First-principles data

HSE06 hybrid DFT gives Y2AgZn4Ga3 (P-4m2) a single-crystal elastic constant C33 of 133.6 GPa, a single-crystal elastic constant C44 of 44.25 GPa, an isotropic Poisson ratio (VRH) of 0.273, a longitudinal sound speed in the polycrystalline material of 4.529 km s⁻¹, a polycrystalline shear wave velocity of 2.529 km s⁻¹ and a Debye characteristic temperature from elastic data of 315.9 K.
PET-OMat-S (machine-learned potential) predicts that AgAl₃CoCu (I4/mmm, No. 139) has a frequency of the lowest Γ-point optical mode (negative values denote imaginary frequencies) of 72.24 cm^-1.
DFT (PBEsol) gives magnesium acetylide (MgC₂) (P4₂/mnm, No. 136) ((110) in-plane biaxial strain of +1.5%) a conduction-band effective mass of 0.43 m_e.
EAM (force field) predicts that AgCo₃Cu₄ (Cm, No. 8) (sheared by +3.38% between the [100] and [010] axes) has a total energy per atom referenced to zero strain of 1.375 meV/atom and a τ_shear of 1.038 GPa.
DFT (PBEsol) predicts that GeIr (Pnma, No. 62) (pressurized to 12 GPa) has a density of states within about 0.2 eV of the Fermi energy of 0.488 states/eV per atom.
MACE-MPA-0 (machine-learned potential) predicts that chalcopyrite BeCN₂ (I4̄2d, No. 122) has an E_form of -0.49 eV per atom.
r2SCAN+D3(BJ) gives S₃Se₅W₄ (Pm, No. 6) ((001) in-plane biaxial strain of -0.8%) a maximum distance from Se to its first-shell neighbors of 2.526 Å and an out-of-plane strain normal to (001) of 0.329 %.
optPBE-vdW gives SSn₅Te₄ (C2/m, No. 12) (remark: doubtful: it includes the strain energy of another functional's geometry) an E_form of -0.34 eV per atom.